{"formula": "cubic ordered Mg0.75Cd0.25Te", "sg": "P-43m", "case": "C substitutional on Mg, chemically ordered alloy", "xc": "r2SCAN+rVV10", "shortest C–Te separation, defect charge +2 [Å]": 2.26, "off-center distance of the C dopant, charge state +2 [Å]": 0.05, "shortest C–Te separation, defect charge 0 [Å]": 2.44, "off-center distance of the C dopant, charge state 0 [Å]": 0.01, "shortest C–Te separation, defect charge -1 [Å]": 2.16, "off-center distance of the C dopant, charge state -1 [Å]": 1.98}